DFT results

* TiO$_{2}$:Y (rutile, 4 Y_Ti + 2 V_O in 8 f.u.), most stable configuration found, fully relaxed cell, P1 symmetry, parent rutile axes a ≤ b, monodomain response at 0 K and fixed strain: DFT-PBEsol (remark: the same calculation in r2SCAN+rVV10 missed its lab check; the rutile cell is probably only metastable; undoped rutile TiO2 comes out much too soft) smallest principal value of the zero-frequency dielectric tensor 12.3, intermediate principal static dielectric constant 19.3, max. principal static k-value 20.2
* isolated neutral Sc–Sr diatomic system, zero of energy at infinitely separated atoms, lowest electronic state obtained: scalar-relativistic CCSD(T) (remark: not checked against measurements) interaction potential at an internuclear distance of 0.4 Å 2707.2 eV, interaction potential at an internuclear distance of 0.45 Å 1916.4 eV, interaction potential at an internuclear distance of 0.5 Å 1403.5 eV, interaction potential at an internuclear distance of 0.6 Å 819.2 eV, interaction potential at an internuclear distance of 0.7 Å 509.6 eV, interaction potential at an internuclear distance of 0.8 Å 325.1 eV
* oxygen-substituted layered hexagonal Al$_{0.83}$Sc$_{0.17}$N, held flat, with O on 12.5% of anion sites and charge-compensating vacancies on 4.17% of cation sites, no applied stress, one SQS realization with cell contents Al$_{38}$Sc$_{8}$N$_{42}$O$_{6}$: DFT-r2SCAN (remark: not checked against measurements) relative energy with respect to the wurtzite phase 135.8 meV per formula unit
* hydrogenated amorphous silicon carbonitride (SiCN:H) with 39% H (modelled as Si36N22C28H54), reaction Si-C + H2 → Si-H + H-C of one molecule with one Si-C bond, at one 1.95 Å bond picked for a low transition state, with the attacked Si bonded to 2 N and 2 C, and the leaving C to 1 H and 3 Si at angles of 85°, 108° and 122° to the bond, in the product: r²SCAN+rVV10 (remark: the glass is a bond-switching model) distance between the attacked Si and the leaving C 3.30 Å, distance from the molecule-derived attacking H to the attacked Si site 1.47 Å, distance of the transferred hydrogen from the incoming molecule's attacking hydrogen 1.93 Å, distance between the leaving C and the transferred H 1.09 Å
* gas-phase reaction AlMe2(OH) → AlMe(OH) + Me: a collision-limit estimate on CCSD(T)//PBE0-D3(BJ) (remark: not checked against measurements) log10(k∞,max/s⁻¹) at 200 °C -20.1, log10(k∞,max/s⁻¹) at 300 °C -13.5, log10(k∞,max/s⁻¹) at 400 °C -8.9
* initially bare Mo(110), after adsorbing 14.3 S per nm², 0.84 nm² cell: r²SCAN+rVV10 (remark: a rebuilt layer, which a real surface needn't reach) mean Bader charge of added S bonded to 4 Mo -0.75 e, ⟨d(S–Mo)⟩ for added S bonded to 4 Mo 2.485 Å
* gas-phase reaction SiMe3(nBu) → SiHMe3 + C4H8, C4H8: 1-butene: transition-state theory on r²SCAN-D4//PBE0-D3(BJ) (remark: not checked against measurements) log10 k$_{uni}$ (s⁻¹) in the high-pressure limit at 200 °C -24.5, log10 k$_{uni}$ (s⁻¹) in the high-pressure limit at 300 °C -17.8, log10 k$_{uni}$ (s⁻¹) in the high-pressure limit at 400 °C -13.1
* titanium disilicide (TiSi$_{2}$) in No. 70, suspended (001)-oriented film, 0.64 nm in thickness,, axes chosen so that a < b < c, 3-atomic-layer slab, ordered fluorine overlayer on the upper surface, coverage 5.1 atoms nm⁻², 300 K, current in the [1-10] direction: DFT-r2SCAN (remark: not checked against measurements; magnetic here, unlike the bulk, perhaps spuriously; functionals differ widely on its moments) ballistic conductance per unit width at E − E$_{F}$ = -0.2 eV 2.89 G₀/nm, ballistic conductance per unit width at E − E$_{F}$ = -0.1 eV 2.51 G₀/nm, ballistic conductance per unit width at E − E$_{F}$ = +0.1 eV 3.68 G₀/nm, ballistic conductance per unit width at E − E$_{F}$ = +0.2 eV 4.52 G₀/nm
* dinickel silicide (Ni$_{2}$Si) in No. 62, (111) facet, outer planes as cut: Ni/Si/Si/Ni2 at depths of 0.0/0.6/0.8/1.0 Å, axes: 5.0 × 3.7 × 7.0 Å: rev-vdW-DF2 (remark: not checked against measurements) vacuum work function 4.9 eV; vs observed: Ni2Si (Pnma): work function = 4.9 eV
* alpha-quartz GeO2 in P3121, W on Ge's site: DFT-HSE06 emission FWHM at room temperature for hole capture in charge state +1 0.83 eV
* borosilicate glass with four B to 15 Si (modelled as Si30B8O72), reaction B-O + H2O → B-OH + H-O of one molecule with one B-O bond, at one 1.37 Å bond picked as typical, with the attacked B bonded to 3 O, and the leaving O to 1 B and 1 Si at an angle of 130° to the bond: r²SCAN on r²SCAN+rVV10 geometries (remark: the same calculation in r2SCAN+rVV10 missed its lab check on reaction energies; the glass is a bond-switching model) energy of the product minus that of the free molecule plus the empty glass -0.20 eV
* gaseous InCl3(thf)⁻, doublet, in loosely held pieces, anion of: trichloro(tetrahydrofuran)indium: ωB97X-D3(BJ) Hirshfeld charge of the indium atom 0.27 e, least positive chlorine partial atomic charge (Hirshfeld) -0.41 e, most positive stockholder (Hirshfeld) charge of any Cl atom -0.36 e, Hirshfeld spin on In 0.68, minimum Hirshfeld atomic spin population ρ$_{s}$(Cl) 0.10, highest Hirshfeld atomic spin density on any Cl atom 0.11
* S at the fcc Ag Σ9 (221)[1-10] symmetric tilt GB, 0.76 nm² per solute atom: DFT-r2SCAN (remark: only its sign was checked against measurements) Rice-Wang change in work of separation per solute atom, solute left in its as-cleaved position (negative if embrittling) -0.74 eV, areal change in separation energy caused by the solute, with no solute rearrangement to other sites on the fracture surface -0.16 J m-2
* the gas-phase dissociative ionization e⁻ + SnBrI3 → SnI3⁺ + Br + 2 e⁻: r²SCAN-D4//ωB97X-D3(BJ) (remark: not checked against measurements) thermochemical onset at 0 K 10.57 eV
* gas-phase dissociative ionization e⁻ + SnMe3(SiH3) → SnMe3⁺ + SiH3 + 2 e⁻: ωB97M-V//ωB97X-D3(BJ) (remark: not checked against measurements) thermochemical onset at 0 K 9.19 eV
* gas-phase DEA channel IrCl(CO) + e⁻ → IrCl⁻ + CO: PBE0-D3(BJ)//ωB97X-D3(BJ) (remark: not checked against measurements; a ground state's spin is unsure) thermochemical onset at 0 K 0.99 eV